First-principles data

SevenNet-l3i5 (machine-learned potential) predicts that the (110) surface of Sc3HfCu2 (P4mm) (6.7 Å film) has a surface energy γ of 1.0 J/m².
DFT (PBEsol) gives a (100)-oriented surface of tetragonal BaMg2Ge2 (I4/mmm) (9.2 Å film) a surface energy γ of 0.9 J/m².
MACE-MPA-0 (machine-learned potential) predicts that a (10-10)-oriented surface of hexagonal WCo5 (P-62m) (15.1 Å film) has a surface energy γ of 2.9 J/m².
DFT (PBEsol) predicts that the (100) surface of LaRu2GeSi (I4mm) (6.3 Å film) has a surface energy γ of 2.1 J/m².
HSE06 hybrid DFT predicts that a (110)-oriented surface of monoclinic Pd2In (C2/m) (3.7 Å film) (remark: doubtful: it includes the strain energy of another functional's geometry) has a surface energy γ of 1.4 J/m².
HSE06 hybrid DFT predicts that the (001) surface of Ni3Al (Pmmn) (12.8 Å film) (remark: doubtful: it includes the strain energy of another functional's geometry) has a surface energy γ of 2.0 J/m².
r²SCAN+rVV10 predicts that a (0001)-oriented surface of hexagonal MoPt3Pd3 (P63/m) (4.5 Å film) has a surface energy γ of 2.2 J/m².
EAM (force field) gives a (10-10)-oriented surface of hexagonal ZrTi5 (P-62m) (17.7 Å film) a surface energy γ of 1.5 J/m².
DFT (PBEsol) predicts that a (100)-oriented surface of monoclinic K2CdCl4 (C2/m) (5.7 Å film) has a surface energy γ of 0.2 J/m².
r2SCAN meta-GGA predicts that a (100)-oriented surface of tetragonal CaRh2GaGe (P4/nmm) (8.3 Å film) has a surface energy γ of 1.4 J/m².
DFT (PBEsol) gives a (0001)-oriented surface of hexagonal Mg2PtSn (P63/mmc) (12.6 Å film) a surface energy γ of 1.0 J/m².
DFT (PBEsol) gives a (010)-oriented surface of orthorhombic ScZr2P (Cmcm) (10.4 Å film) a surface energy γ of 1.6 J/m².
DFT-LDA gives a (010)-oriented surface of monoclinic RbCl2F (Cm) (11.5 Å film) (remark: doubtful: it includes the strain energy of another functional's geometry) a surface energy γ of 0.2 J/m².
DFT (PBEsol) gives a (10-10)-oriented surface of hexagonal HfRh3Ge2 (P63/mmc) (3.7 Å film) a surface energy γ of 2.0 J/m².
HISS predicts that a (110)-oriented surface of tetragonal FeCoNi3 (I4mm) (6.9 Å film) (remark: doubtful: it includes the strain energy of another functional's geometry) has a surface energy γ of 0.7 J/m².
r²SCAN+D3(BJ) predicts that a (11-20)-oriented surface of rhombohedral InGa4NAs4 (R3m) (7.8 Å film) has a surface energy γ of 0.8 J/m².
DFT (PBEsol) predicts that a (100)-oriented surface of tetragonal Sr2TiO3F2 (P4/nmm) (3.8 Å film) has a surface energy γ of 0.5 J/m².
DFT-LDA predicts that a (100)-oriented surface of tetragonal ordered MgS0.8Se0.2 (I4/mmm) (3.7 Å film) has a surface energy γ of 0.8 J/m².
MACE-MPA-0 (machine-learned potential) gives a (001)-oriented surface of monoclinic SrSeO4 (P21/c) (3.5 Å film) a surface energy γ of 0.4 J/m².
DFT (PBEsol) gives a (10-10)-oriented surface of hexagonal TaAu5 (P-62m) (8.5 Å film) a surface energy γ of 1.5 J/m².
r2SCAN meta-GGA gives a (100)-oriented surface of tetragonal AgCu3 (P4/nmm) (8.2 Å film) a surface energy γ of 1.5 J/m².
DFT-LDA predicts that a (100)-oriented surface of tetragonal ZrCu2Si2 (I4/mmm) (11.2 Å film) (remark: doubtful: it includes the strain energy of another functional's geometry) has a surface energy γ of 2.1 J/m².
DFT (PBEsol) predicts that a (10-11)-oriented surface of rhombohedral Sr4In2Ga (R-3m) (9.5 Å film) has a surface energy γ of 0.7 J/m².
DFT (PBEsol) gives a (100)-oriented surface of tetragonal Sc4AsS3 (I4/mmm) (10.4 Å film) a surface energy γ of 0.7 J/m².